DFT results

crystal; symmetry; system; functional; remark; result
hexagonal CaNi6As4; #187; Zn at the Ni position (11-fold site), 1 out of 18; HSE06; -; average DOS within approximately ±0.4 eV of the Fermi level 0.323 states/eV per atom
monoclinic RbCuO2(100) surface; #15; t_film = 15.9 Å; PBEsol+U+D3; doubtful: it includes the strain energy of another functional's geometry; surface energy 0.70 J/m^2
tetragonal LiAgGa2S4; #121; Ge at the Ga position, 1 out of 8; r2SCAN; doubtful; "total spin magnetic moment of the cell 0.113 μB; largest single-site spin moment (m_max) 0.023 μB"
tetragonal LaAl2Si2; #139; neutral La monovacancy, 45-atom supercell, referenced to the pure elements; MACE-MPA-0 (machine-learned potential); -; energy of formation 2.40 eV
hexagonal RbCaCO3F(11-20) surface; #187; t_film = 12.8 Å; GAM; -; E_vac − E_CBM 1.57 eV
triclinic Gd2CuS2Te2O14; #2; neutral O monovacancy (site 1 of 7), 42-atom supercell, referenced to the pure elements; r2SCAN; -; energy of formation 2.63 eV
Y2SiSe; R-3m; -; OFR2; doubtful: it includes the strain energy of another functional's geometry; E_f -1.44 eV atom⁻¹
trigonal Sn2GeSe3; #156; -; HSE06; -; mean atomic volume 26.2 Å^3/atom
orthorhombic Mg5Rh6Sn; #65; -; PBEsol; without LO-TO splitting; top zone-centre optical mode 332 1/cm
monoclinic WAlO4; #12; Au at the W position, 1 out of 6; optB88-vdW; -; "total spin magnetic moment of the cell 1 μB; largest single-site spin moment (m_max) 0.479 μB"
orthorhombic Ti3NbIr4Co4; #44; -; PBEsol; -; E_f -0.57 eV atom⁻¹
hexagonal ScAl2N3; #187; neutral N monovacancy (next to 3 Al and 2 Sc), 48-atom supercell, referenced to the pure elements; r2SCAN+D3(BJ); doubtful: it includes the strain energy of another functional's geometry; energy of formation 5.22 eV
HfZrCuSi4; -; slab cut parallel to the (001) plane, ~7 Å thick, indexed on the ordered crystal's axes, outermost Cu replaced by Ag; HISS; -; calculated bandgap energy 0.00 eV
monoclinic Cu2ZnGeS2Te2; #5; P at the S position, 1 out of 8; r2SCAN; -; "a-axis lattice constant 12.61 Å; b lattice parameter 5.627 Å; c-axis lattice parameter 5.633 Å; average bond length at the dopant site (4 nearest neighbors) 2.270 Å; volumetric strain based on volume per atom -0.067 %"
orthorhombic Fr4AuBr3; #65; Ag at the Au position, 1 out of 4; r2SCAN; -; substitutional energy 0.95 eV
rhombohedral ordered Mg0.5Cd0.5S0.75Te0.25; #160; neutral Cd monovacancy (site 1 of 2), 32-atom supercell, referenced to the pure elements; r2SCAN; -; energy of formation 4.01 eV
tetragonal LaIrAl3(100) surface; #107; t_film = 6.4 Å; PBEsol; -; average DOS within approximately ±0.2 eV of the Fermi level 0.691 states/eV per atom
triclinic CsHg2TlTeSe3; #1; -; PBEsol; -; "longitudinal sound speed in the polycrystalline material 1.889 km s⁻¹; aggregate shear-wave velocity V_S 1.037 km s⁻¹; elastic-constant Debye temperature T_D 105.2 K"
TiNbRu6; P4/mmm; neutral Ti-on-Ru antisite (next to 8 Ru and 4 Ti), 32-atom cell, from the pure elements; rev-vdW-DF2; doubtful: it includes the strain energy of another functional's geometry; energy of formation -0.63 eV
orthorhombic Mo3ReS4Se4; #25; neutral H at an interstitial site, 24-atom supercell, referenced to the pure elements; MACE-MPA-0 (machine-learned potential); doubtful: it includes the strain energy of another functional's geometry; energy of formation 0.83 eV
Mn4Fe2Pd2Co3Ni; I4mm; -; SevenNet-l3i5 (machine-learned potential); doubtful: it relaxed to a cell whose proportions differ from the given one's by over 8%; "highest Gamma-point phonon wavenumber of the calculated cell 380.5 1/cm; mixing energy relative to Mn2FePdNi2 and Mn2FePdCo2 in the P4mm structure 9.723 meV/atom"
rhombohedral PbGe2Br6; #166; neutral Li at an interstitial site, 36-atom supercell, referenced to the pure elements; HSE06; doubtful: it includes the strain energy of another functional's geometry; energy of formation -0.32 eV
Fe2Pd3Ni; -; (100) film, about 12 Å thick ({112} on the underlying tetragonal axes), with Ru for the outermost Fe; r2SCAN; -; "average DOS within approximately ±0.2 eV of the Fermi level 0.703 states/eV per atom; spin polarisation near the Fermi level -67.33 %; largest single-site spin moment (m_max) 3.413 μB"
tetragonal RhAl4Ge(110) surface; #141; t_film = 6.3 Å; r2SCAN; -; calculated bandgap energy 0.00 eV